First-principles data

[LDA] W2N3, C-on-N substitution (C_{N}) (3-fold site) in a sheet, substituted fraction x = 1/21 (remark: doubtful): work function Φ = 7.22 eV
[rVV10] CaNbRh2 (P4/mmm), (110) surface, 6.7 Å film: work function Φ = 3.90 eV
[HSE06] SnGeTe3, In-on-Ge substitution (In_{Ge}) in a sheet, substituted fraction x = 1/6: work function Φ = 5.03 eV
[HSE12s] Ti4FePd3 (P4/mmm), (110) surface, 8.0 Å film: work function Φ = 4.04 eV
[PBEsol] cubic AgAuPdSn (F-43m), (110) face, 18.4 Å thick film: work function Φ = 4.61 eV
[HSE06] Ni2In3 (P-3m1), (11-20) surface, 8.7 Å film: work function Φ = 4.36 eV
[r2SCAN+SOC] Ag8Sn (I4/mmm), (001) surface, 6.1 Å film: work function Φ = 4.13 eV
[LDA] Ca4Mg5Sc (P4/mmm), (110) surface, 5.4 Å film: work function Φ = 2.11 eV
[LDA] SnAu, (110) film, about 15 Å thick, with Al for the outermost Sn (remark: doubtful): work function Φ = 4.85 eV
[HSE06] hexagonal Ta3NbC2N2 (P-6m2), (11-20) face, 6.0 Å thick film: work function Φ = 4.34 eV
[BEEF-vdW] cubic Ca2Rh6B (Fm-3m), (111) face, 14.0 Å thick film: work function Φ = 4.13 eV
[HSE12s] tetragonal Zr6PdIn (I4/mmm), (100) face, 8.8 Å thick film: work function Φ = 3.79 eV
[PBEsol] orthorhombic WRh5 (Amm2), (010) face, 6.8 Å thick film: work function Φ = 4.55 eV
[SOGGA] tetragonal TaWSi4 (P4/mmm), (110) face, 11.4 Å thick film: work function Φ = 4.25 eV
[PBEsol] InAuZrTe3, (010) film, about 8 Å thick (on the ordered crystal's own axes), with Tl for the outermost In: work function Φ = 3.79 eV
[PBEsol] LiCaCoH6, (110) film, about 9 Å thick, with Br for the outermost H: work function Φ = 3.34 eV
[HSE06] Ta2TiSiC4 (P3m1), (11-20) surface, 8.2 Å film: work function Φ = 3.91 eV
[MS0] hexagonal Be2Hf (P6/mmm), (11-20) face, 11.3 Å thick film: work function Φ = 4.32 eV
[r2SCAN] Ru3CuAl8 (Immm), (010) surface, 4.2 Å film: work function Φ = 3.70 eV
[HSE06] orthorhombic InPd4Sb3 (Imm2), (010) face, 16.8 Å thick film: work function Φ = 4.97 eV
[LDA] NbPt2, (110)-cut slab, approximately 10 Å thick, with Hf on the outermost Nb sites: work function Φ = 4.48 eV
[PBEsol] orthorhombic HfTiNbSi6 (Imm2), (110) face, 6.9 Å thick film: work function Φ = 3.90 eV
[PBEsol] Li, (0001) film, about 15 Å thick: work function Φ = 3.32 eV
[PBEsol] Pd7In (I4/mmm), (100) surface, 3.9 Å film: work function Φ = 5.11 eV